Computed values

With r²SCAN+rVV10, we obtain for a C atom (in C8H20N3W; bonded to N and 3 C; one of 2 alike) of the adsorbed product of the step N-W(NtBu)2(NMe2)* + NH3 → N-W(NtBu)2(NH2)* + HNMe2 (earlier: W(NtBu)2(NMe2)2 binds at N-H and loses NMe2 as HNMe2) on β-Si₃N₄(0001) slab terminated by 6.0 NH₂ and 6.0 NH per square nanometer of surface (coverage 0.67 per nm²) (remark: the product may have lower forms) a C–N bond length of 1.45 Å, a shortest C–C bond length of 1.53 Å, a longest C-C bond distance of 1.54 Å and a vertical position with respect to the top non-H surface atom prior to adsorption of 3.4 Å. Calculations on C on B's site next to a vacancy of B in BN (space group F-43m) (charge -2, Cs symmetry) with r²SCAN yield a length of the shortest C–N bond at the defect center of 1.391 Å and a total magnetic moment (spin contribution) of 0 μB. Calculations on C(Ge)–N(Ge) in germanium (at the measured lattice, charge -3, C1 symmetry) with HSE06 yield a bond length r(C–N) at the defect centre (64-site cell, one-point Brillouin-zone sampling) of 1.232 Å. Calculations on a C atom (bonded to N and 3 C; one of 2 alike) of intact adsorbed W(NtBu)2(NMe2)2 on hydroxylated monoclinic HfO₂ (1̄11) facet with 2.3 terminal OH and 2.3 μ-OH groups per nm² (coverage 0.57 per nm²) with r²SCAN+rVV10 (remark: at best metastable, as a reacted form is lower) yield a C–N bond length of 1.44 Å, an interatomic distance between bonded C atoms of 1.53 Å and a vertical position with respect to the top non-H surface atom prior to adsorption of 2.7 Å.